| compound | symmetry | method | formation energy [eV/atom] |
|---|---|---|---|
| strontium trisulfide (SrS3) | P-421m, #113 | DFT (PBEsol) | -1.11 |
| Au5AgGa | P4/mmm, #123 | r2SCAN meta-GGA | -0.09 |